Calculated properties

| Compound | Case | Theory | Remark | Transition-state energy relative to the gas-phase reactant [eV] |
|---|---|---|---|---|
| reaction RhCp(CO)2* → Rh(CO)2* + (Cp)* on Rh(211) precovered with 7.9 O per nm² | 1.78 nm² surface supercell | rev-vdW-DF2 | this method missed its lab check on clean surfaces' barriers; the layer rearranges into a higher form than its reference, and a lower one may exist | -1.53 |